formula, symmetry, functional, ⟨V_Bader⟩(Sr) [Å3], ⟨V_Bader⟩(In) [Å3], ⟨V_Bader⟩(Pa) [Å3], ⟨V_Bader⟩(Se) [Å3]
Sr₂In₃PaSe₆, C2/m, r²SCAN+rVV10, 19.6, 29.9, 20.3, 35.9